DFT results

V_O defect in amorphous InGaZnO4 generated with a cooling rate of 270 K/ps, N = 168 atoms, sample 8, EF − E_CBM = 0, with respect to ½O2 by DD-PBE0 (remark: a learned potential made the glass; not checked against measurements; corrected for the glass's own relaxation) -> lowest formation energy plus long-range migration barrier (charge +2) 4.46 eV